According to r2SCAN+rVV10, CsCl-type RuSi (Pm-3m) has a ρ of 8.72 g/cm^3, a formation energy with respect to competing phases of -74 meV/atom, a cohesive energy of 6.42 eV atom⁻¹ and a DOS at the Fermi level of 0.12 per eV per atom. In experiments on it, the density is 8.5 g/cm³ (β, B2).
At the DFT (r2SCAN) level, PbTeO4 (Pbcn) shows a ρ of 6.94 g/cm^3, a formation energy with respect to competing phases of 10 meV/atom and a cohesive energy of 3.93 eV atom⁻¹.
According to r2SCAN+rVV10, Ag4Zn3 (I4/mmm) has a ρ of 9.57 g/cm^3, a formation energy with respect to competing phases of 19 meV/atom, a cohesive energy of 2.56 eV atom⁻¹ and a DOS at the Fermi level of 0.26 per eV per atom.
At the DFT (r2SCAN) level, Zr6C2N (P4_2/mnm) shows a ρ of 6.42 g/cm^3, a formation energy with respect to competing phases of 52 meV/atom, a cohesive energy of 6.94 eV atom⁻¹ and a DOS at the Fermi level of 0.65 per eV per atom.